Computed values

rev-vdW-DF2//r²SCAN+rVV10 run on Si(100)-(2×1), with one Cl on each dimer atom, etch step (*Si)SiCl3 + Cl(g) → *Si• + SiCl4(g) (Cl• breaking the last Si-Si back bond; once the site has reacted with 2 Cl2; Ge in place of one of the site's Si neighbours), 1.18 nm² cell (remark: r2SCAN+rVV10 missed its lab check on barriers; a lower path may exist; includes the strain of a crowded layer; semilocal DFT tends to lower or remove radicals' barriers) finished: intrinsic activation energy (relative to the adsorbed reactant) = 0.36 eV, reverse barrier from the adsorbed products = 4.44 eV
rev-vdW-DF2//r²SCAN+rVV10 run on amorphous SiO2 with 4.1 OH per nm², etch step (*O)2SiF2 + HF(g) → (*O)SiF3 + *OH (HF breaking the Si-O back bond, with a neighbouring group of the surface as the proton's relay), at a site where one Si atom starts bonded to F at 1.58, F at 1.58, O at 1.59, O at 1.61 Å, 1.45 nm² cell (remark: r2SCAN+rVV10 missed its lab check on barriers; one patch of a glass that a learned potential made; one site of one small amorphous model; the surface is metastable, as it has a lower form) finished: intrinsic activation energy (relative to the adsorbed reactant) = 2.31 eV, transition state energy with respect to the separated reactants = 1.73 eV